Calculated properties

crystal	system	method	remark	result
N occupying the oxygen site in underdense a-InGaZnO$_{4}$ (ρ = 4.75 g cm⁻³)	O site originally coordinated by Ga (1.82 Å) and two In (2.06 and 2.11 Å)	DD-PBE0	a learned potential made the glass; not checked against measurements, and a related check on crystals missed; a single hole may be bound too weakly; one site in one model	effective electron correlation energy (U) 0.79 eV
Si DB backed by three C atoms near the 4H-SiC(1$\bar{1}$00)/SiO$_{2}$ interface	interface 1, 0.3 Å inside the 4H-SiC	TASK	one site in one model; the same calculation in HSE06 failed its lab check	spacing of the (q/q−1) and (q+1/q) charge transition levels, U_eff = ε(q/q−1) − ε(q+1/q), at q = 0 1.55 eV